DFT results

## orthorhombic Ga2CuTe4 in Fmm2
DFT-PBEsol results
density of states within about 0.4 eV of the Fermi level: 0.426 states/eV per atom

## orthorhombic AlTiO3 in Pnma, +4.5% biaxial strain parallel to (001)
SCAN results
density of states within about 0.4 eV of the Fermi level: 0.240 states/eV per atom
spin polarisation near the Fermi level: 99.86 %
largest spin moment on one atom: 0.952 μB

## alpha-Ti3C2Si, applied [11-20]–[0001] shear of +0.75%
DFT-HSE06 results
density of states within about 0.4 eV of the Fermi level: 0.255 states/eV per atom

## orthorhombic BiPd4Hf4Sb3 in Fmm2, using the Hf4Ni4BiSb3 cell parameters
HSE06+D3(BJ) results
density of states within about 0.4 eV of the Fermi level: 0.501 states/eV per atom

## monoclinic MnLiS2 in C2/m, under an applied pressure of 6 GPa
DFT-PBEsol results
density of states within about 0.4 eV of the Fermi level: 0.566 states/eV per atom
largest spin moment on one atom: 2.134 μB

## Pd5Sn in Pmmn
DFT (LDA) results
density of states within about 0.4 eV of the Fermi level: 0.788 states/eV per atom

## orthorhombic Ga3Co4V in Cmmm, ordering with Cmmm symmetry, 42% of pairs unlike
DFT-PBEsol results
density of states within about 0.4 eV of the Fermi level: 0.693 states/eV per atom
spin polarisation near the Fermi level: 25.22 %
largest spin moment on one atom: 0.614 μB
energy relative to the I4/mmm order: 12.62 meV/atom

## trigonal ordered Sn0.375Si0.625C in P3m1, under an applied pressure of 1.5 GPa
r2SCAN+rVV10 results
density of states within about 0.4 eV of the Fermi level: 0.170 states/eV per atom

## rhombohedral Ir6WMoGe8 in R3
DFT-r2SCAN results
density of states within about 0.4 eV of the Fermi level: 0.437 states/eV per atom

## monoclinic Cu2ScHfSi2 in P2_1/m
DFT-PBEsol results
density of states within about 0.4 eV of the Fermi level: 0.448 states/eV per atom

## orthorhombic Ni4PdCoPt2Si4 in Amm2
DFT (LDA) results
density of states within about 0.4 eV of the Fermi level: 0.359 states/eV per atom

## rhombohedral ZrV3S8 in R-3m, using the Hf3ZrS8 cell parameters
rev-vdW-DF2 results
density of states within about 0.4 eV of the Fermi level: 0.798 states/eV per atom
spin polarisation near the Fermi level: 86.10 %
largest spin moment on one atom: 1.158 μB